First-principles data

Within r2SCAN meta-GGA, MnRuRhSb [F-43m] is found to have a ⟨q$_{Bader}$⟩(Mn) of 0.84 e, a ⟨q$_{Bader}$⟩(Ru) of -0.58 e, a ⟨q$_{Bader}$⟩(Rh) of -0.68 e and a ⟨q$_{Bader}$⟩(Sb) of 0.42 e.
MgGa [Cmcm] was studied in r2SCAN meta-GGA, where its ⟨q$_{Bader}$⟩(Mg) equals 1.53 e and its ⟨q$_{Bader}$⟩(Ga) equals -1.53 e.
Within r2SCAN meta-GGA, Mg$_2$NiPd [P4/mmm] is found to have a ⟨q$_{Bader}$⟩(Mg) of 1.57 e, a ⟨q$_{Bader}$⟩(Ni) of -1.55 e and a ⟨q$_{Bader}$⟩(Pd) of -1.60 e.
TlIn$_2$Br$_4$ [C2/m] was studied in r²SCAN+rVV10, where its ⟨q$_{Bader}$⟩(Tl) equals 0.69 e, its ⟨q$_{Bader}$⟩(In) equals 0.93 e and its ⟨q$_{Bader}$⟩(Br) equals -0.64 e.